Calculated properties

amorphous InGaZnO$_{4}$ cooled from the melt at 270 K/ps, O atom (bonded to 1 In and 2 Ga at 1.82 to 2.31 Å), undefected host, quenched structure no. 5
functional: HSE06 on r²SCAN geometries
remark: such values missed their lab check; a learned potential made the glass
¹⁷O quadrupole coupling constant (C_Q): -4.24 MHz